Computed values

- Ca8Sn2Bi (C2/m): r²SCAN closest Ca–Bi contact distance 3.19 angstrom, closest Ca–Sn contact distance 3.20 angstrom
- rubidium gold oxide (Rb12Au6O) (R-3): r²SCAN closest Rb–O contact distance 2.78 angstrom, closest Rb–Au contact distance 3.38 angstrom